Computed values

When an O atom (bonded to 2 In and 1 Zn; 3.77 Å from the defect) at interstitial H (charge +1; as a hydroxyl; nearest metals Zn at 2.2 Å, In at 2.5 Å, In at 2.6 Å, Ga at 2.6 Å and In at 2.7 Å) in glassy InGaZnO4 is calculated with LAK on r2SCAN geometries (remark: such values missed their lab check; a learned potential made the glass), the quadrupole coupling C_Q of ¹⁷O is 3.07 MHz.